DFT results

Within r2SCAN meta-GGA, cubic Hf2MoIn [Fm-3m, No. 225] is found to have a formation energy of -0.16 eV per atom. Within r2SCAN meta-GGA, cubic Zr4Pd2N [Fd-3m, No. 227] is found to have a formation energy of -1.01 eV per atom. rhombohedral Sc2O3 [R-3, No. 148] was studied in r2SCAN meta-GGA, where its formation energy equals -3.83 eV per atom. Experimentally, Sc2O3 (Ia-3) has a formation enthalpy of -455.4 kcal/mol (298 K). Cu2InGaSe4 [I-4] was studied in r2SCAN meta-GGA, where its formation energy equals -0.56 eV per atom.